First-principles data

scalar-relativistic PBE0 run on Si–Pd pair (neutral atoms, isolated), spin-polarized (unrestricted), lowest state found (remark: unlike r2SCAN's) finished: excess of α over β electrons at an interatomic distance of 0.7 Å = 0.00
scalar-relativistic r²SCAN run on an isolated pair of neutral Ca and Pd atoms, lowest electronic state found, spin-unrestricted finished: excess of α over β electrons at an interatomic distance of 0.25 Å = 0.00, excess of α over β electrons at an interatomic distance of 0.3 Å = 0.00, excess of α over β electrons at an interatomic distance of 0.35 Å = 2, excess of α over β electrons at an interatomic distance of 0.5 Å = 2, excess of α over β electrons at an interatomic distance of 0.6 Å = 2, excess of α over β electrons at an interatomic distance of 0.7 Å = 0.00